Computed values

| formula | symmetry | system | functional | remark | result |
|---|---|---|---|---|---|
| Nb3Br8 | R-3m | - | optB88-vdW//rev-vdW-DF2 | not checked against measurements; open d shells are described poorly without a U | enthalpy of formation (from solid Nb and Br₂ gas) -1.26 eV per atom |
| initially bare monoclinic HfO2(-111), then modified (O replaced by 2 F: 5.3 per nm²) | - | recoil ejection of HfF from the surface, kick along the outward normal to the group HfF as a whole, which has 3 Hf-O and 4 Hf-F bonds to the surface and whose Hf lies 1.86 Å below the highest atom, 1.31 nm² cell at 0 K | r²SCAN molecular dynamics | not checked against measurements | estimated outward kinetic energy E_k retained by HfF3O after ejection by a recoil of 29.27 eV 9.41 eV |
| amorphous InGaZnO4 | - | O atom (bonded to 2 In and 2 Zn; 2.92 Å from the defect) at an O vacancy (charge +2; the missing O was bonded to 2 In, 1 Ga and 1 Zn; nearest metals In at 2.3 Å, Zn at 2.4 Å, In at 2.5 Å, Ga at 2.8 Å and Zn at 3.3 Å) | DFT-r2SCAN | not checked against measurements; a learned potential made the glass; without the cell's charged background, about 0.2 eV higher per unit of positive charge; with the core hole its sign may differ | O 1s binding energy shift in the initial-state approximation, relative to the O mean in the pristine film 0.53 eV; initial-state O 1s core-level shift (CLS) from the same atom's binding energy in the pristine structure 0.32 eV |
| wurtzite gallium mononitride | - | pair made of a substitutional Al impurity at the Ga site and the N self-interstitial, charge +1, spin 1, about Cs symmetry, nucleus: N with 1 N at 1.26 Å, 1 Al at 1.90 Å and 1 Ga at 1.98 Å, part of the defect, 1.26 Å from the atom with the most spin | DD-PBE0 on HSE06 geometries | - | ¹⁴N isotropic hyperfine coupling constant 8.54 MHz; ¹⁴N dipolar HFCC A_dip (A∥ = A_iso + 2A_dip) 11.9 MHz; quadrupolar coupling constant C_Q for nitrogen-14 -0.88 MHz; atomic spin population (Voronoi partitioning) 0.799 electrons |
| SiOC(CH3)(CHC(CH3)(O)) adsorbed on Mo(111) | - | - | r²SCAN+rVV10//rev-vdW-DF2 | the same calculation in rev-vdW-DF2 missed its lab check | formation energy ΔE_f with respect to gaseous CH4, H2O, SiH4 and H2 1.45 eV |
| hydroxylated α-Al2O3(0001) surface with 15.3 bridging OH groups per nm² | - | band of the O-H stretch of hydrogen-bonded OH bonded to two Al (the lower in wavenumber of 2 such; one mode per cell) at the reacting site after the step O-H* + O-MoF5* → (O)2MoF4* + HF (earlier: MoF6 binds at O-H and loses F as HF), 1.4 nm² cell | r²SCAN+rVV10 | the product may have lower forms | average bond length for the stretching mode 0.972 Å; interatomic force constant along the bond axis, from the Cartesian Hessian 44.0 eV/Å²; hydrogen-bonded H···F separation 1.80 Å |
| clean (0001) surface of cobalt | - | reaction [C6H5N]H* + Hf(NMe2)4 → [C6H5N]Hf(NMe2)3* + HNMe2 (Hf(NMe2)4 = tetrakis(dimethylamido)hafnium) at a full inhibitor layer of aniline (bound by aniline → C6H6N* + ½ H2; 2.0 per nm²), 1.47 nm² cell, gas at 10 Pa | transition-state theory on r²SCAN+rVV10 | not checked against measurements; an unconfirmed saddle; with estimated vibrations | log10 of the pre-exponential factor for the reaction from the adsorbed state in s⁻¹ at 250 °C 9.9; log10 of the rate constant from the adsorbed state in s⁻¹ at 250 °C 1.5 |
| Ti on the Al site at the coincidence interface between NiAl(110) and O-terminated α-quartz SiO2(0001) | - | one solute atom per 1.74 nm², matched at 15:8 surface cells, rotated by 30°, SiO2 strained by 2.9% and 0.8% | RPBE | the same calculation in r2SCAN missed its lab check; an idealized interface, with no sites tried inside the SiO2; the partner has distorted; the conductor would break within itself first; the fracture surfaces are metastable; the bare oxygen-rich face may have a lower form | ΔW_sep per solute atom (Rice-Wang), solute on the NiAl fracture surface, negative for embrittlement 0.84 eV |